Nb2Rh3Zn (space group P4/mmm) / r²SCAN / unscreened intraband plasma energy 6.25 eV / minimum Drude plasma frequency over polarization directions 5.66 eV / first (lowest) plasmon energy 12.57 eV / plasmonic figure of merit −ε′/ε″ at 633 nm 0.05 / fraction of incident sunlight absorbed by an opaque specimen 36 % / visible light transmittance of a 10 nm film 16 %
Ca₆Si₂Sb (space group Immm) / r²SCAN / unscreened intraband plasma energy 0.95 eV / first (lowest) plasmon energy 12.09 eV / fraction of incident sunlight absorbed by an opaque specimen 59 % / visible light transmittance of a 10 nm film 37 % / hyperbolic bandwidth 0.00 eV / ⟨ε_2^inter⟩ (800–2500 nm) 9.8
Sr2MgZn5 (space group Cmcm) / r²SCAN / unscreened intraband plasma energy 3.81 eV / minimum Drude plasma frequency over polarization directions 2.99 eV / first (lowest) plasmon energy 10.66 eV / plasmonic figure of merit −ε′/ε″ at 633 nm 0.95 / fraction of incident sunlight absorbed by an opaque specimen 28 % / visible light transmittance of a 10 nm film 35 %
Nb₂Mn (space group I4/mmm) / r²SCAN / unscreened intraband plasma energy 5.66 eV / minimum Drude plasma frequency over polarization directions 4.62 eV / first (lowest) plasmon energy 10.73 eV / fraction of incident sunlight absorbed by an opaque specimen 36 % / visible light transmittance of a 10 nm film 10 % / hyperbolic bandwidth 0.00 eV
BaPd₃Zn₂ (space group P6/mmm) / r²SCAN / unscreened intraband plasma energy 4.96 eV / minimum Drude plasma frequency over polarization directions 3.54 eV / first (lowest) plasmon energy 7.86 eV / plasmonic figure of merit −ε′/ε″ at 633 nm 0.04 / fraction of incident sunlight absorbed by an opaque specimen 42 % / visible light transmittance of a 10 nm film 29 %
La₂YScS₄ (space group P2/m) / r²SCAN / unscreened intraband plasma energy 5.16 eV / minimum Drude plasma frequency over polarization directions 5.02 eV / first (lowest) plasmon energy 12.23 eV / plasmonic figure of merit −ε′/ε″ at 633 nm 1.9 / fraction of incident sunlight absorbed by an opaque specimen 33 % / visible light transmittance of a 10 nm film 76 %
NiIr₄In₅ (space group P4/mmm) / r²SCAN / unscreened intraband plasma energy 5.40 eV / minimum Drude plasma frequency over polarization directions 5.07 eV / first (lowest) plasmon energy 14.69 eV / plasmonic figure of merit −ε′/ε″ at 633 nm 0.06 / fraction of incident sunlight absorbed by an opaque specimen 42 % / visible light transmittance of a 10 nm film 35 %
Mn₂GaC (space group R3m) / r²SCAN / unscreened intraband plasma energy 2.79 eV / minimum Drude plasma frequency over polarization directions 2.34 eV / first (lowest) plasmon energy 13.41 eV / fraction of incident sunlight absorbed by an opaque specimen 47 % / visible light transmittance of a 10 nm film 20 % / hyperbolic bandwidth 0.00 eV
LaCu₃Zn₂ (space group P6/mmm) / r²SCAN / unscreened intraband plasma energy 5.14 eV / minimum Drude plasma frequency over polarization directions 4.09 eV / first (lowest) plasmon energy 12.23 eV / plasmonic figure of merit −ε′/ε″ at 633 nm 1.0 / fraction of incident sunlight absorbed by an opaque specimen 30 % / visible light transmittance of a 10 nm film 40 %
Sr2MgPt4As3 (space group P-4m2) / r²SCAN / unscreened intraband plasma energy 3.90 eV / minimum Drude plasma frequency over polarization directions 3.48 eV / first (lowest) plasmon energy 14.01 eV / plasmonic figure of merit −ε′/ε″ at 633 nm 0.14 / fraction of incident sunlight absorbed by an opaque specimen 48 % / visible light transmittance of a 10 nm film 39 %
La₂ZnO₂ (space group I4/mmm) / r²SCAN / unscreened intraband plasma energy 3.44 eV / minimum Drude plasma frequency over polarization directions 1.61 eV / first (lowest) plasmon energy 2.65 eV / width of the transparency window above the plasmon 0.00 eV / fraction of incident sunlight absorbed by an opaque specimen 60 % / visible light transmittance of a 10 nm film 71 %
MnAl (space group I41/amd) / r²SCAN / unscreened intraband plasma energy 4.63 eV / minimum Drude plasma frequency over polarization directions 3.48 eV / first (lowest) plasmon energy 17.49 eV / plasmonic figure of merit −ε′/ε″ at 633 nm 0.16 / fraction of incident sunlight absorbed by an opaque specimen 43 % / visible light transmittance of a 10 nm film 28 %
ScInGe (space group Cmcm) / r²SCAN / unscreened intraband plasma energy 3.78 eV / minimum Drude plasma frequency over polarization directions 3.46 eV / first (lowest) plasmon energy 14.12 eV / fraction of incident sunlight absorbed by an opaque specimen 41 % / visible light transmittance of a 10 nm film 17 % / hyperbolic bandwidth 0.00 eV
Ni₂ZnAl₂ (space group P3̄m1) / r²SCAN / unscreened intraband plasma energy 6.13 eV / minimum Drude plasma frequency over polarization directions 5.42 eV / first (lowest) plasmon energy 16.60 eV / plasmonic figure of merit −ε′/ε″ at 633 nm 0.36 / fraction of incident sunlight absorbed by an opaque specimen 39 % / visible light transmittance of a 10 nm film 36 %
CuZn₅ (space group Cm) / r²SCAN / unscreened intraband plasma energy 8.33 eV / minimum Drude plasma frequency over polarization directions 8.09 eV / first (lowest) plasmon energy 12.43 eV / plasmonic figure of merit −ε′/ε″ at 633 nm 0.05 / fraction of incident sunlight absorbed by an opaque specimen 27 % / visible light transmittance of a 10 nm film 9 %
Na2AuSn3 (space group P63/mmc) / r²SCAN / unscreened intraband plasma energy 1.99 eV / minimum Drude plasma frequency over polarization directions 1.82 eV / first (lowest) plasmon energy 11.88 eV / fraction of incident sunlight absorbed by an opaque specimen 47 % / visible light transmittance of a 10 nm film 13 % / hyperbolic bandwidth 0.00 eV